Simulation summary

- freestanding (001)-oriented monoclinic ZrO2 (P21/c) thin film with a thickness of 6 cation layers, H2O coverage of 2 per 27 Å² on each side: r2SCAN+rVV10 (remark: not checked against measurements) avg. bond length (cation layer no. 1 from the surface, top/bottom avg.) 2.147 Å, avg. bond length (cation layer no. 2 from the surface, top/bottom avg.) 2.140 Å, avg. bond length (cation layer no. 3 from the surface, top/bottom avg.) 2.142 Å
- freestanding (011)-oriented monoclinic Hf0.5Zr0.5O2 (P21/c) thin film with a thickness of 8 cation layers, alternate-plane Hf/Zr ordering, 1×2 lateral supercell, bare surfaces: r2SCAN+rVV10 (remark: not checked against measurements) avg. bond length (cation layer no. 1 from the surface, top/bottom avg.) 2.070 Å, avg. bond length (cation layer no. 2 from the surface, top/bottom avg.) 2.128 Å, avg. bond length (cation layer no. 3 from the surface, top/bottom avg.) 2.131 Å, avg. bond length (cation layer no. 4 from the surface, top/bottom avg.) 2.136 Å
- vacuum-separated HfO2 (001) slab containing 6 cation planes and constructed from the non-centrosymmetric orthorhombic structure (space group Pca2_1), polar axis: c, cell: 1x2 (52 Å²), positive face: F⁻ added, negative face: F replaces O, 3 of each per cell: r2SCAN+rVV10 (remark: not checked against measurements; it may have no barrier to the lower form; only metastable) mean cation–anion bond length in cation layer 1 (numbered from the positively polarized face) 2.072 Å, mean cation–anion bond length in cation layer 2 (numbered from the positively polarized face) 2.131 Å, mean cation–anion bond length in cation layer 3 (numbered from the positively polarized face) 2.130 Å, mean cation–anion bond length in cation layer 4 (numbered from the positively polarized face) 2.130 Å, mean cation–anion bond length in cation layer 5 (numbered from the positively polarized face) 2.128 Å, mean cation–anion bond length in cation layer 6 (numbered from the positively polarized face) 2.065 Å
- free-standing (0001) film of 9 cation layers cut from layered hexagonal (P63/mmc) AlN, 3.3 x 3.3 x 4.1 Å reference cell for hkl, uncovered surfaces: r2SCAN+rVV10 (remark: not checked against measurements) avg. bond length (cation layer no. 1 from the surface, top/bottom avg.) 1.922 Å, avg. bond length (cation layer no. 2 from the surface, top/bottom avg.) 1.946 Å, avg. bond length (cation layer no. 3 from the surface, top/bottom avg.) 1.943 Å, avg. bond length (cation layer no. 4 from the surface, top/bottom avg.) 1.943 Å, avg. bond length (cation layer no. 5 from the surface, top/bottom avg.) 1.943 Å
- unsupported (001) thin film of brookite-phase TiO2 with 2 cation layers, 9.2 x 5.4 x 5.1 Å reference cell for hkl, uncovered surfaces: r2SCAN+rVV10 (remark: not checked against measurements; the film left that phase as it relaxed, and what it became depends on the search) avg. bond length (cation layer no. 1 from the surface, top/bottom avg.) 1.831 Å
- a free-standing (101) film of 4 cation layers cut from rutile (P42/mnm) GeO2, bare: r2SCAN+rVV10 (remark: not checked against measurements) avg. bond length (cation layer no. 1 from the surface, top/bottom avg.) 1.812 Å, avg. bond length (cation layer no. 2 from the surface, top/bottom avg.) 1.886 Å
- free-standing (100) film of 8 cation layers cut from body-centred tetragonal (P42/mnm) GaN, 5.5 x 5.5 x 3.2 Å reference cell for hkl, uncovered surfaces: r2SCAN+rVV10 (remark: not checked against measurements) avg. bond length (cation layer no. 1 from the surface, top/bottom avg.) 1.896 Å, avg. bond length (cation layer no. 2 from the surface, top/bottom avg.) 1.941 Å, avg. bond length (cation layer no. 3 from the surface, top/bottom avg.) 1.945 Å, avg. bond length (cation layer no. 4 from the surface, top/bottom avg.) 1.945 Å
- freestanding (100)-oriented film of rocksalt ZnO (Fm-3m, 4 cation layers thick), unpassivated: r2SCAN+rVV10 (remark: not checked against measurements) avg. bond length (cation layer no. 1 from the surface, top/bottom avg.) 2.125 Å, avg. bond length (cation layer no. 2 from the surface, top/bottom avg.) 2.131 Å